| crystal | symmetry | case | method | E − E(P31m order, 67% unlike pairs) [meV/atom] |
|---|---|---|---|---|
| Zn3SiGe2C3S3 | P31m | P31m order with 33% unlike pairs | r2SCAN meta-GGA | 6.226 |
| In₃AlGa₂P₃Sb₃ | P31m, No. 157 | ordered, space group P31m, 33% unlike pairs | PET-MAD-S 1.6 (machine-learned potential) | -0.788 |